Simulation summary

[r2SCAN+rVV10] pristine Mo(110), MoF6 adsorbed on a full inhibitor layer of (dimethylamino)trimethylsilane (bound by SiMe3(NMe2) → SiC5H14N* + ½ H2; 2.0 per nm²), 1.54 nm² cell: shortest distance from the molecule's F to the surface's Mo = 2.09 Å, height of the precursor's Mo above the undisturbed layer's top heavy atom = -0.6 Å, net Bader charge of the adsorbed molecule = -1.55 e